wurtzite BeTe [P63mc] | PBEsol | calculated density 5.136 g/cm3 | mean nearest-neighbour (NN) spacing 2.427 Å | lattice parameter a 3.953 Å | lattice parameter c 6.528 Å | average nearest-neighbor distance at the 4-coordinate Be site 2.430 Å; vs experiment: BeTe (F-43m): density 5.09 g/cm³
TiSiC2 [P3m1], P = 9 GPa | LDA | electron band mass 0.87 mₑ
NiSnCl6 [R3] | rev-vdW-DF2 | calculated density 3.416 g/cm3 | mean nearest-neighbour (NN) spacing 2.402 Å | lattice parameter a 6.149 Å | lattice parameter c 17.38 Å | average nearest-neighbor distance at the 2-coordinate Cl site 2.432 Å
Cd5S3Se2 [R3m] | PBEsol | electron band mass 0.08 mₑ